Computed values

Formula, System, Theory, Remark, Result
vacuum-separated Hf0.5Zr0.5O2 (001) slab containing 6 cation planes and constructed from the non-centrosymmetric orthorhombic structure (space group Pca2_1), "c is the polar axis, cation planes alternate between Hf and Zr, added ion pairs (H⁺ on the negative surface, OH⁻ on the positive), 2 per 1×2 cell of 53 Å²", r2SCAN+rVV10, "not checked against measurements; rough, as the bare film leaves this phase", "total-energy change per pair of compensating surface charges, relative to the bare film, with H2O consumed (negative if favored) -1.301 eV"
vacuum-separated ZrO2 (011) slab containing 8 cation planes and constructed from the non-centrosymmetric orthorhombic structure (space group Pca2_1), "c as polar axis, positive polar surface decorated with F⁻ and negative one with H⁺, areal density 1 per 38 Å² each", r2SCAN on r2SCAN+rVV10 geometries, not checked against measurements; the bare film is only metastable, "total-energy change per pair of compensating surface charges, relative to the bare film, with HF consumed (negative if favored) -3.279 eV"